Simulation summary

When trigonal Cu₂Pt₃ [P3̄m1] is calculated with LAK, the density of states N(E) averaged over approximately EF ± 0.2 eV is 1.288 states/eV per atom.
When Sb2AlNAs2 [P3m1] is calculated with DFT-LDA, the density of states N(E) averaged over approximately EF ± 0.2 eV is 0.298 states/eV per atom.
When CuO [P42/mmc] is calculated with DFT (PBEsol), the density of states N(E) averaged over approximately EF ± 0.2 eV is 0.557 states/eV per atom and the mean Fermi velocity ⟨vF⟩ is 2.982 10⁵ m/s.
When orthorhombic Si₄C₃Ge [Pmm2] (at 3 GPa) is calculated with r2SCAN meta-GGA, the density of states N(E) averaged over approximately EF ± 0.2 eV is 0.094 states/eV per atom.
We ran HSE06 hybrid DFT on cubic La₃AlO [Pm3̄m] (remark: doubtful) and found that its density of states N(E) averaged over approximately EF ± 0.2 eV is 0.389 states/eV per atom.
When trigonal In₇Sn₂ [P3̄1m] (+0.8% biaxial strain in the (11-20) plane) is calculated with r2SCAN meta-GGA (remark: doubtful), the density of states N(E) averaged over approximately EF ± 0.2 eV is 0.436 states/eV per atom.
When hexagonal Hf₂Nb₂Al₃ [P6/mmm] (on the lattice of Hf2Zr2Al3) is calculated with DFT (PBEsol), the density of states N(E) averaged over approximately EF ± 0.2 eV is 0.839 states/eV per atom.
When tetragonal Lu₂PdAg [P4/mmm] is calculated with rev-vdW-DF2 (remark: doubtful), the density of states N(E) averaged over approximately EF ± 0.2 eV is 0.580 states/eV per atom and the mean Fermi velocity ⟨vF⟩ is 6.470 10⁵ m/s.